Calculated properties

| Crystal | Space group | Method | Magnetic moment per atom [μ_B/atom] |
|---|---|---|---|
| Ni₃Pt₄Zn | I4/mmm, tetragonal | r2SCAN meta-GGA | 0.5 |